{"compound": "Al2PAs", "space_group": "R3m", "system": "at 1 GPa", "method": "DFT (PBE)", "atomic volume [Å^3/atom]": 21.9}
{"compound": "ordered Zr0.5Ti0.5S2", "space_group": "No. 11", "method": "DFT-LDA", "atomic volume [Å^3/atom]": 17.8}